Computed values

Crystal, Symmetry, Case, Functional, Remark, Solute-vacancy binding energy (positive if they attract) [eV]
cubic NbC, "Fm-3m, no. 225", "vacancy-mediated Mn diffusion, on the Nb sublattice, in a pair with one Nb vacancy", optB86b-vdW on r2SCAN geometries, not checked against measurements, 0.17
hexagonal WC, "P-6m2, no. 187", "vacancy-mediated Re diffusion, on the W sublattice, in a pair with one W vacancy", r²SCAN, not checked against measurements, 0.12
cubic IrAl, "Pm-3m, no. 221", "vacancy-mediated W diffusion, on the Al sublattice, in a pair with one Al vacancy", PBEsol on r2SCAN geometries, not checked against measurements; may not be converged with the cell's size, 0.47
hexagonal Ti₃SiC₂, "P6₃/mmc, no. 194", "vacancy-mediated Ta diffusion, starting from Ta_Si + V_Si, lowest-energy pair with Ta moved to the Ti site", r²SCAN, not checked against measurements; the host rearranges differently round the pair and the lone vacancy, -0.02